Calculated properties

Formula  System  Theory  Remark  Result
α-cristobalite SiO2(101) with 4.9 single silanols per nm²  etch step (*NH)Si(CH3)3 + H2O(g) → *NH2 + Si(CH3)3(OH)(g) (H2O breaking the last Si-N back bond), 1.63 nm² cell  HSE06-D3(BJ)//r2SCAN+rVV10 with a CCSD(T) cluster correction  not checked against measurements  adsorption energy before reaction (negative if bound) -0.64 eV; reaction energy (from the separated reactants to the separated products) 0.15 eV; reaction energy (from the separated reactants to the adsorbed products, before desorption) -0.52 eV
Ge(111), with one H on each top Ge atom  etch step (*Ge)GeH2F + H(g) → *Ge• + GeH3F(g) (H• breaking the last Ge-Ge back bond), 1.25 nm² cell  HSE06-D3(BJ)//r2SCAN+rVV10  not checked against measurements  adsorption energy before reaction (negative if bound) -0.01 eV; reaction energy (from the separated reactants to the separated products) -0.82 eV; reaction energy (from the separated reactants to the adsorbed products, before desorption) -1.12 eV; desorption energy of the gaseous product 0.30 eV